First-principles data

According to r2SCAN, Ta2ReOs (Fm-3m) has a density of 19.12 g cm⁻³, a signed distance to the hull of all other phases (positive above) of 28 meV per atom, an atomisation energy per atom of 8.32 eV atom⁻¹ and a density of states at the Fermi energy of 0.61 per eV per atom.

According to r2SCAN, Li10Zn4O9 (P42/nmc) has a density of 3.65 g cm⁻³, a signed distance to the hull of all other phases (positive above) of -5 meV per atom and an atomisation energy per atom of 3.94 eV atom⁻¹.

At the rev-vdW-DF2 level, Zr7GeMo16O64 (C2/m) shows a density of 3.88 g cm⁻³ and a signed distance to the hull of all other phases (positive above) of 24 meV per atom.

At the r2SCAN level, Ti4Ni2As3 (Amm2) shows a density of 6.85 g cm⁻³, a signed distance to the hull of all other phases (positive above) of 23 meV per atom, an atomisation energy per atom of 4.93 eV atom⁻¹ and a density of states at the Fermi energy of 0.57 per eV per atom.